Simulation summary

formula & space group & functional & result \\
\hline
AcCoIO$_6$ & P312 & DFT (r2SCAN) & number of electrons in occupied 5p states per I atom 1.4; mean energy of the filled iodine 5p states measured from the valence band edge -7.85 eV; number of electrons in occupied 2p states per O atom 4.8; mean energy of the filled oxygen 2p states measured from the valence band edge -4.17 eV \\
Fe$_5$NiRh$_2$ & I4/mmm & DFT (r2SCAN) & number of electrons in occupied 3d states per Fe atom 6.6; centroid of the occupied Fe 3d PDOS (E$_F$ = 0) -3.35 eV; number of electrons in occupied 3d states per Ni atom 8.8; centroid of the occupied Ni 3d PDOS (E$_F$ = 0) -2.91 eV; number of electrons in occupied 4d states per Rh atom 8.4; centroid of the occupied Rh 4d PDOS (E$_F$ = 0) -3.29 eV \\
Y$_5$Rh$_2$Ag & I4/mcm & DFT (r2SCAN) & number of electrons in occupied 4d states per Y atom 2.0; centroid of the occupied Y 4d PDOS (E$_F$ = 0) -1.85 eV; number of electrons in occupied 4d states per Rh atom 8.4; centroid of the occupied Rh 4d PDOS (E$_F$ = 0) -2.64 eV; number of electrons in occupied 4d states per Ag atom 9.7; centroid of the occupied Ag 4d PDOS (E$_F$ = 0) -5.09 eV \\
C$_{12}$H$_{10}$N$_2$O & Pc & r²SCAN+rVV10 & number of electrons in occupied 2p states per C atom 2.8; mean energy of the filled carbon 2p states measured from the valence band edge -5.04 eV; number of electrons in occupied 1s states per H atom 0.7; mean energy of the filled hydrogen 1s states measured from the valence band edge -6.15 eV; number of electrons in occupied 2p states per O atom 4.7; mean energy of the filled oxygen 2p states measured from the valence band edge -3.22 eV \\
NaBiO$_2$ & P2/c & DFT (r2SCAN) & number of electrons in occupied 6s states per Bi atom 1.6; mean energy of the filled bismuth 6s states measured from the valence band edge -8.33 eV; number of electrons in occupied 6p states per Bi atom 1.5; mean energy of the filled bismuth 6p states measured from the valence band edge -3.26 eV; number of electrons in occupied 2p states per O atom 5.1; mean energy of the filled oxygen 2p states measured from the valence band edge -2.14 eV \\
LaAgSn & P$\bar{6}$m2 & DFT (r2SCAN) & number of electrons in occupied 5s states per Sn atom 1.4; centroid of the occupied Sn 5s PDOS (E$_F$ = 0) -7.63 eV; number of electrons in occupied 5p states per Sn atom 3.1; centroid of the occupied Sn 5p PDOS (E$_F$ = 0) -2.17 eV \\
HgSnBi$_2$ & R$\bar{3}$m & r²SCAN+rVV10 & number of electrons in occupied 5d states per Hg atom 9.9; centroid of the occupied Hg 5d PDOS (E$_F$ = 0) -7.40 eV; number of electrons in occupied 5s states per Sn atom 1.6; centroid of the occupied Sn 5s PDOS (E$_F$ = 0) -6.92 eV; number of electrons in occupied 5p states per Sn atom 2.5; number of electrons in occupied 6s states per Bi atom 1.9 \\
Ba$_2$Pd$_8$P & Amm2 & DFT (r2SCAN) & number of electrons in occupied 5p states per Ba atom 6.0; centroid of the occupied Ba 5p PDOS (E$_F$ = 0) -12.90 eV; number of electrons in occupied 4d states per Pd atom 9.4; centroid of the occupied Pd 4d PDOS (E$_F$ = 0) -2.56 eV; number of electrons in occupied 3p states per P atom 3.6; centroid of the occupied P 3p PDOS (E$_F$ = 0) -4.40 eV \\
C$_{11}$H$_{15}$NO$_4$ & P2$_1$ & r²SCAN+rVV10 & number of electrons in occupied 2p states per C atom 2.7; mean energy of the filled carbon 2p states measured from the valence band edge -5.05 eV; number of electrons in occupied 1s states per H atom 0.6; mean energy of the filled hydrogen 1s states measured from the valence band edge -5.84 eV; number of electrons in occupied 2p states per O atom 4.7; mean energy of the filled oxygen 2p states measured from the valence band edge -3.56 eV \\
MgPtAu & Cmcm & DFT (r2SCAN) & number of electrons in occupied 5d states per Pt atom 9.3; centroid of the occupied Pt 5d PDOS (E$_F$ = 0) -2.91 eV; number of electrons in occupied 5d states per Au atom 9.8; centroid of the occupied Au 5d PDOS (E$_F$ = 0) -4.80 eV \\
Ca3Ru2Zn9 & Immm & DFT (r2SCAN) & number of electrons in occupied 4d states per Ru atom 8.1; centroid of the occupied Ru 4d PDOS (E$_F$ = 0) -1.76 eV; number of electrons in occupied 3d states per Zn atom 10; centroid of the occupied Zn 3d PDOS (E$_F$ = 0) -7.38 eV \\
RbNiAsF$_6$ & P3 & r²SCAN+U & number of electrons in occupied 4p states per As atom 1.2; mean energy of the filled arsenic 4p states measured from the valence band edge -5.17 eV; number of electrons in occupied 2p states per F atom 5.6; mean energy of the filled fluorine 2p states measured from the valence band edge -3.58 eV \\